Simulation summary

gas-phase reaction Ni(MeCp)2 + NH3 → Ni(MeCp)(NH2) + MeCpH / transition-state theory on ωB97M-V//PBE0-D3(BJ) (remark: not checked against measurements; the barrier from the reactants' complex may be much higher) / log10 of the rate per molecule in s⁻¹ under 100 Pa of the co-reactant (200 °C): -12.5 / log10 of the rate per molecule in s⁻¹ under 100 Pa of the co-reactant (300 °C): -10.0 / log10 of the rate per molecule in s⁻¹ under 100 Pa of the co-reactant (400 °C): -8.1
Si-N bond-breaking reaction in wet etching of silicon nitride by aqueous F⁻ (cluster model Si(NHSiH$_{3}$)$_{2}$(NH$_{2}$)-NHSiH$_{3}$), 3 further explicit waters, etchant at 1 mol/L, associative path / PBE0-D3(BJ)/SMD//B3LYP-D4 (remark: this method missed its lab check) / Gibbs energy of the product complex relative to the separated reactants (25 °C): 8.5 kJ/mol
the reaction SiHCl* → SiH* + Cl* on Si-terminated TiSi(210) (axes b < c < a) / harmonic transition-state theory on optB88-vdW//rev-vdW-DF2 (remark: the same calculation in rev-vdW-DF2 missed its lab check on barriers) / log10 of the forward rate constant in s⁻¹ (200 °C): 12.0 / log10 of the forward rate constant in s⁻¹ (300 °C): 12.1 / log10 of the forward rate constant in s⁻¹ (400 °C): 12.2 / log10 of the backward rate constant in s⁻¹ (300 °C, per site at unit coverages): 11.4
bare Ag(111), ordered monolayer of the thiol C2H6S (R-SH → RS* + ½ H2, R = ethyl), 4.63 molecules per nm², 1 per cell / rev-vdW-DF2 (remark: this kind of calculation missed its lab check; without the metal adatoms that real thiolates bind) / monolayer thickness (from the uncoated surface's top atom to the molecules', not counting H): 4.1 Å
otherwise H-saturated Si(001)(2×1) containing rebonded SB steps, reaction GeCl2(g) → GeCl2* (addition to dangling bonds; the Ge atom bridges the two sites) at two neighbouring rebonded atoms at a step's foot (bare Si and bare Si), 4.73 nm² cell / RPBE//r²SCAN+rVV10 (remark: r2SCAN+rVV10 missed its lab check on barriers; no saddle was found; other bonds change too) / activation barrier (from the adsorbed state): 0.51 eV
6-atom aluminum cluster on the (110) surface of molybdenum, lowest form found, unreacted with the surface / r²SCAN+rVV10 (remark: this method missed its lab check) / binding energy per atom against isolated adatoms (positive if bound): 0.34 eV / energy to detach one atom as an isolated adatom: 0.44 eV / energy per atom relative to the bulk metal: -0.81 eV / binding energy per atom against free atoms (positive if bound): 4.55 eV / energy to split into adsorbed clusters of 4 and 2 atoms: 0.41 eV / energy to split into adsorbed clusters of 3 and 3 atoms: 0.59 eV
OCH$_{3}$-terminated α-cristobalite SiO$_{2}$(101) (4.9 OCH$_{3}$/nm²), reaction OMe* + aniline → NHPh* + MeOH, 1.63 nm² cell / r²SCAN+rVV10 / length of the new N-Si bond in the product: 1.71 Å
2H-tungsten(IV) sulfide in P6$_{3}$/mmc, point defect Li$_\text{W}$ / r²SCAN+rVV10 with HSE06 band edges / transition level above valence band (0/-1): 0.32 eV / transition level below conduction band (0/-1): 1.26 eV / transition level above valence band (-1/-2): 1.01 eV / transition level below conduction band (-1/-2): 0.57 eV
Sn(OAc) → Sn + OAc (gas phase) / ωB97M-V//ωB97X-D3(BJ) (remark: not checked against measurements; an atom's spin-orbit lowering may be too small) / bond dissociation energy at 0 K: 4.10 eV
CHC(O)CHCO* + O* -> CC(O)CHCO* + OH* on Ru (10-11) / harmonic transition-state theory on RPBE//rev-vdW-DF2 / log10 of the forward rate constant in s⁻¹ (200 °C, per site at unit coverages): -2.9 / log10 of the forward rate constant in s⁻¹ (300 °C, per site at unit coverages): -0.1 / log10 of the forward rate constant in s⁻¹ (400 °C, per site at unit coverages): 1.8 / log10 of the backward rate constant in s⁻¹ (300 °C, per site at unit coverages): 2.2
the gas-phase dissociative ionization e⁻ + MoCp2(OH)2 → MoCp(OH)2 + Cp⁺ + 2 e⁻ / B2GP-PLYP-D3(BJ)//ωB97X-D3(BJ) (remark: not checked against measurements; a ground state's spin is unsure) / thermochemical threshold energy at 0 K: 11.03 eV
α-germanium(II) telluride in R3m, point defect Au$_\text{Ge}$ / HSE06 + a hydrogenic model with r²SCAN's band mass (remark: spin-orbit coupling matters here, and is left out; less sure for a partly filled d or f shell; this method missed its lab check) / transition level above valence band (0/-1): 0.00 eV / transition level below conduction band (0/-1): 0.73 eV